Computed values

We ran PBE on P substituting for C in Na5C3N6 [Im-3m] (1 in 6) (remark: doubtful) and found that its density of electronic states g(E) within roughly 0.4 eV on either side of the Fermi level is 0.216 states/eV per atom.
When the (110) face of chalcopyrite zinc tin antimonide (film 4.4 angstroms in thickness) is calculated with optB88-vdW, the electron affinity is 4.30 eV.